PET-MAD-S 1.6 (machine-learned potential) predicts that Sn3Ge3N8 (space group R3) (+0.8% (0001) biaxial strain) has a volume of 13.3 Å³/atom.
PET-OMat-S (machine-learned potential) predicts that CdHgS2 (space group R3m) has a lowest optical phonon at the zone centre (negative if imaginary) of 32.70 cm⁻¹.
r2SCAN meta-GGA predicts that SrCu4As2 (space group R-3m) has a calculated band gap of 0.00 eV.
DFT (PBEsol) predicts that La2Ru6InSi3 (space group Pmm2) has a volume of 17.3 Å³/atom.
r2SCAN+rVV10 predicts that NbMoS4 (space group P-6m2) has a density of states within about 0.2 eV of the Fermi level of 0.425 states/eV per atom.
DFT (PBE) predicts that HfZr3O8 (space group Pmm2) (-1.6% biaxial strain in the (100) plane) has a longest distance from Hf to its first shell of neighbours of 2.087 Å and a strain normal to the (100) plane of 1.289 %.
PET-OMat-S (machine-learned potential) gives Pd5Ni3 (space group Cmm2) (remark: without LO-TO splitting) a highest zone-center phonon frequency of 243 cm-1.
DFT (PBEsol) predicts that RbSbO2 (space group C2/c) has a volume of 20.7 Å³/atom.